{"compound": "amorphous form of InGaZnO₄", "system": "O atom (bonded to 1 In, 2 Ga and 1 Zn; to 1 In and 2 Ga without the defect; 3.48 Å from the defect) at an O vacancy holding two H (charge +2; as one H on metal and a hydroxyl; the missing O was bonded to 1 In and 2 Ga; nearest metals Ga at 1.9 Å, Ga at 2.1 Å, In at 2.3 Å, Zn at 2.9 Å and Zn at 3.1 Å)", "method": "HSE06 on r²SCAN geometries", "remark": "such values missed their lab check; a learned potential made the glass; includes a lasting rearrangement of the glass", "C_Q(¹⁷O) [MHz]": 4.34}